DFT results

a single Mg adatom on Al(111) by transition-state theory on PBEsol with r2SCAN+rVV10's prefactor (remark: the same calculation in r2SCAN+rVV10 missed its lab check on barriers; only a scale, as the barrier is under 3 kT) → rate per path of hopping in the easiest direction (25 °C) 7.5e+11 s⁻¹, rate per path of hopping in the easiest direction (100 °C) 9.1e+11 s⁻¹, rate per path of hopping in the easiest direction (250 °C) 1.1e+12 s⁻¹, rate per path of hopping in the easiest direction (400 °C) 1.3e+12 s⁻¹
individual Al atom on the (100) surface of Rh by transition-state theory on PBEsol with r2SCAN+rVV10's prefactor (remark: the same calculation in r2SCAN+rVV10 missed its lab check on barriers) → rate per path of hopping in the easiest direction (25 °C) 8.3e-05 s⁻¹, rate per path of hopping in the easiest direction (100 °C) 0.21 s⁻¹, rate per path of hopping in the easiest direction (250 °C) 1600 s⁻¹, rate per path of hopping in the easiest direction (400 °C) 240000 s⁻¹
individual Ga atom on the (0001) surface of Ru by transition-state theory on r2SCAN+rVV10 (remark: this method missed its lab check on barriers; the program warned about an electronic state) → rate per path of hopping in the easiest direction (25 °C) 3.2e+09 s⁻¹, rate per path of hopping in the easiest direction (100 °C) 1.2e+10 s⁻¹, rate per path of hopping in the easiest direction (250 °C) 5.4e+10 s⁻¹
single W adatom on the Cu(111) surface alloy with 25 at.% Ag in the outermost layer by transition-state theory on PBEsol with r2SCAN+rVV10's prefactor (remark: not checked against measurements; the added element's arrangement is assumed) → rate per path of hopping in the easiest direction (25 °C) 4700 s⁻¹, rate per path of hopping in the easiest direction (100 °C) 250000 s⁻¹, rate per path of hopping in the easiest direction (250 °C) 2.4e+07 s⁻¹, rate per path of hopping in the easiest direction (400 °C) 2.9e+08 s⁻¹
a single Pd adatom on Os(0001) by transition-state theory on r2SCAN+rVV10 (remark: this method missed its lab check on barriers) → rate per path of hopping in the easiest direction (25 °C) 5.1e+08 s⁻¹, rate per path of hopping in the easiest direction (100 °C) 2.7e+09 s⁻¹, rate per path of hopping in the easiest direction (250 °C) 1.8e+10 s⁻¹, rate per path of hopping in the easiest direction (400 °C) 5.3e+10 s⁻¹
C/ZrN(100) (single adatom, bare surface) by transition-state theory on r2SCAN+rVV10 (remark: this method missed its lab check on barriers; the program warned about an electronic state) → rate per path of hopping in the easiest direction (25 °C) 1.6e-22 s⁻¹, rate per path of hopping in the easiest direction (100 °C) 1.4e-15 s⁻¹, rate per path of hopping in the easiest direction (250 °C) 1.3e-07 s⁻¹, rate per path of hopping in the easiest direction (400 °C) 0.0032 s⁻¹
a single Cu adatom on Ti(0001) under 3% of biaxial compression by transition-state theory on r2SCAN+rVV10 with PBEsol's prefactor (remark: not checked against measurements; the clean slab's structure differs between functionals; only a scale, as the barrier is under 3 kT) → rate per path of hopping in the easiest direction (25 °C) 1.6e+12 s⁻¹, rate per path of hopping in the easiest direction (100 °C) 1.7e+12 s⁻¹, rate per path of hopping in the easiest direction (250 °C) 1.7e+12 s⁻¹, rate per path of hopping in the easiest direction (400 °C) 1.7e+12 s⁻¹
individual Zn atom on the (100) surface of Pd by transition-state theory on PBEsol (remark: the same calculation in r2SCAN+rVV10 missed its lab check on barriers) → rate per path of hopping in the easiest direction (25 °C) 0.30 s⁻¹, rate per path of hopping in the easiest direction (100 °C) 130 s⁻¹, rate per path of hopping in the easiest direction (250 °C) 140000 s⁻¹, rate per path of hopping in the easiest direction (400 °C) 6.5e+06 s⁻¹
isolated Co adatom on Mo(110) under 3% biaxial compressive strain by transition-state theory on r2SCAN+rVV10 (remark: not checked against measurements; functionals disagree on its spin) → rate per path of hopping in the easiest direction (25 °C) 1.9e+06 s⁻¹, rate per path of hopping in the easiest direction (100 °C) 3.2e+07 s⁻¹, rate per path of hopping in the easiest direction (250 °C) 8.2e+08 s⁻¹, rate per path of hopping in the easiest direction (400 °C) 4.9e+09 s⁻¹